## a-HfO$_2$ (6.7 OH/nm²), H2O adsorbed on a full inhibitor layer of chlorotrimethylsilane (bound by SiMe3Cl + H* → SiC3H9* + HCl; 2.5 per nm²), 1.19 nm² supercell
transition-state theory on optB88-vdW//r²SCAN+rVV10 results
remark: r2SCAN+rVV10 missed its lab check on layers' densities and losses; one patch of a glass that a learned potential made
Arrhenius parameter E$_a$ of molecular desorption at 250 °C: 0.84 eV
150 °C rate constant for desorption as the intact molecule, as log10(k/s⁻¹): 6.5
250 °C rate constant for desorption as the intact molecule, as log10(k/s⁻¹): 8.4
350 °C rate constant for desorption as the intact molecule, as log10(k/s⁻¹): 9.7
450 °C rate constant for desorption as the intact molecule, as log10(k/s⁻¹): 10.6

## ScF3(100) at its fivefold site, reaction Sc* + 3 F* + CH4(g) → Sc vacancy + ScF2(CH3)(g) + HF(g) at a top Sc atom (originally bonded to 5 F), 1.62 nm² cell
RPBE//r²SCAN+rVV10 results
remark: r2SCAN+rVV10 missed its lab check on which materials etch; the vacancy's form may be peculiar to r2SCAN+rVV10
overall reaction energy, normalized per atom removed: 7.21 eV